Computed values

Ba4BiSe2 (space group I4_1/amd, tetragonal), substitutional lanthanum impurity at the barium site, substituted fraction x = 1/16 by DFT-r2SCAN → substitution energy 0.78 eV
GeS, sheet by DFT-r2SCAN (remark: doubtful) → ionization energy 6.74 eV
Ag2CdSiS3Se (space group Cm, monoclinic), substitutional iodine impurity at the selenium site, substituted fraction x = 1/4 by DFT-HSE06 → calculated widest gap near the Fermi level 1.592 eV, calculated gap between filled and empty levels 0.000 eV
Cs2YbCl4 (space group I4/mmm, tetragonal), neutral vacancy on the chlorine sublattice (next to 1 Yb), periodic cell with 35 atoms by DFT-PBEsol (remark: doubtful) → calculated widest gap near the Fermi level 0.236 eV, calculated gap between filled and empty levels 0.236 eV
ordered Zr0.75Ti0.25SSe (space group Cm, monoclinic) by r2SCAN+D3(BJ) (remark: doubtful) → mean electron mass 0.81 m_e
Ca2ScPt7P3 (space group I-4m2), neutral P vacancy (4-fold site), 26-atom cell, from the pure elements by DFT (LDA) (remark: doubtful: it includes the strain energy of another functional's geometry) → defect formation energy 3.89 eV
CdSb2 (space group I4_122, tetragonal), neutral cadmium interstitial, supercell size: 24 atoms, chemical potential limit: Cd-rich by DFT-HSE06 (remark: doubtful: it includes the strain energy of another functional's geometry) → defect formation energy 1.02 eV
(1 1 0)-oriented Ta2AuAl surface (space group P4mm, tetragonal), 4.0 Å slab by TASK → density of states within about 0.2 eV of the Fermi level 0.793 states/eV per atom
Pt3Ag7 (space group Pmm2), (110) surface, 6.9 Å film by EAM (force field) → surface energy 1.27 J/m2
MgLa6Sn (space group P4/mmm, tetragonal) by PET-OMat-S (machine-learned potential) → energy of formation -0.24 eV/atom
ordered Sc0.5In0.5N (space group C2/c, monoclinic), substitutional cadmium impurity at the indium site, substituted fraction x = 1/8 by DFT-r2SCAN → lattice constant a 11.23 Å, lattice constant b 6.470 Å, lattice constant c 5.619 Å, mean distance from the doped site to its 6 nearest neighbours 2.367 Å, change in volume per atom 0.289 %
BaCu (space group R-3m, rhombohedral), neutral vacancy on the barium sublattice, periodic cell with 28 atoms by HSE12 (remark: doubtful: the average over energy may be far from the value at the Fermi level itself, and can even change the other way) → density of states within about 0.4 eV of the Fermi level 0.582 states/eV per atom